Calculated properties

At the DFT-PBEsol level, the (100) surface of LaRhPdGa2 (space group P4/nmm) (4.3 Å film) shows a work function of 2.86 eV.
At the HISS level, a (101)-oriented surface of Nb4 Ni1 P1 (space group P4/mcc) (5.8 Å thick) shows a calculated bandgap of 0.00 eV.
At the MACE-MPA-0+D3(BJ) (machine-learned potential) level, SnWMoS6 (space group Cm) shows a ΔH_f of -0.63 eV/atom.
According to DFT-PBEsol, a thin (001)-oriented layer of protactinium tetrachloride (about 8 Å thick, with bromine in place of the outermost chlorine) (remark: doubtful) has a work function of 4.48 eV.
According to r²SCAN+D3(BJ)-ATM, a Nb dopant on a Zr site (Nb_Zr) in Sc3 Sn2 Zr1 (space group P-4m2) (substitution level 1/4) has an energy of substitution of 0.51 eV.
According to DFT-PBEsol, a (100)-oriented surface of Co1 Mo1 Rh2 (space group I4/mmm) (5.6 Å thick) has a specific surface energy of 3.16 J/m^2.
At the DFT-r2SCAN level, CmO (space group Fm-3m) (remark: not the ground state) shows a volume per atom of 15.2 Å^3/atom.
At the r²SCAN+D3(BJ) level, NbMo2Se4Te2 (space group Cm) shows a lattice parameter a of 13.44 angstrom, a lattice parameter b of 3.447 angstrom, a c-axis length of 10.24 angstrom, a mass per unit volume of 6.971 g cm⁻³, an average nearest-neighbor distance of 2.582 angstrom and a lattice angle β of the conventional cell of 120.7 deg.
According to DFT-r2SCAN, a (001)-oriented surface of Ga2 Ge1 O5 (space group Cmcm) (14.4 Å thick) has a specific surface energy of 1.27 J/m^2.
According to DFT-PBEsol, the (10-10) surface of Co3Ni3Cu (space group P63/m) (11.3 Å film) has a calculated bandgap of 0.00 eV.
At the PBEsol+D3 level, Hg2 Se1 Te2 Zn1 (space group Cm) shows a calculated bandgap of 0.00 eV.
At the DFT-r2SCAN level, the (110) surface of VInF3 (space group C2/m) (11.1 Å film) shows an average nearest-neighbor distance of 2.020 angstrom, a geometric slab thickness excluding atomic radii of 9.701 angstrom and a min. internuclear distance of 1.916 angstrom.
According to DFT-PBEsol, a Cl dopant on a Te site (Cl_Te) in bismuth oxytelluride (space group I4/mmm) (substitution level 1/5) has an electronic DOS in a window of about ±0.4 eV centered on the Fermi energy of 0.131 states/eV per atom.
According to DFT-r2SCAN, a neutral Pd monovacancy (V_Pd) in Cu1 Pd1 Pt2 Sc4 (space group R-3m) (simulation box of 32 atoms) has an electronic DOS in a window of about ±0.4 eV centered on the Fermi energy of 0.629 states/eV per atom.
According to DFT-r2SCAN, a F dopant on an O site (F_O) (site 2 of 4) in silica (space group Pmma) (substitution level 1/24) has a total spin magnetic moment of the cell of 1 μ_B.
According to DFT-PBEsol, In13 Re1 Se14 (space group R3) (remark: doubtful) has a calculated largest gap near E_F of 0.211 eV.
According to optB88-vdW, a thin (100)-oriented layer of Ge2 La2 Sc1 (thickness: approx. 8 Å, indexing: ordered cell, substitution: Lu for outermost La) has an electronic DOS in a window of about ±0.2 eV centered on the Fermi energy of 1.196 states/eV per atom.
At the DFT-PBEsol level, neutral interstitial H (H_i) in ordered In0.125Al0.875P0.125As0.875 (space group Cm) (simulation box of 32 atoms) shows a calculated largest gap near E_F of 0.795 eV and a calculated energy gap between occupied and unoccupied states of 0.000 eV.
At the HSE06+D3(BJ) level, a freestanding sheet of Ge1 Te6 Ti1 (space group C2/m) (2 monolayers) shows a CBM depth below vacuum of 4.23 eV.
At the DFT-HSE06 level, a thin (100)-oriented layer of Mn1 Sc1 Si1 (≈8-Å-thick layer, indices in the ordered crystal's lattice basis) shows a calculated bandgap of 0.00 eV.
At the MACE-MPA-0 (machine-learned potential) level, Fe4 Mg1 Rh5 (space group P4/mmm) shows a ΔH_f of -0.15 eV/atom.
According to DFT-PBEsol, Ge2 La1 Rh4 (space group P4_2/mnm) (remark: without LO-TO splitting) has a highest Γ-point phonon frequency of 259 1/cm.
At the DFT-PBEsol level, a Cd dopant on an Al site (Cd_Al) (12-fold site) in Al6 Ir5 (space group C2/m) (substitution level 1/18) shows an energy of substitution of 2.05 eV.
At the DFT-PBEsol level, a thin (110)-oriented layer of Hg1 Tl1 (about 11 Å thick, with magnesium in place of the outermost mercury) (remark: doubtful) shows an electronic DOS in a window of about ±0.2 eV centered on the Fermi energy of 0.472 states/eV per atom.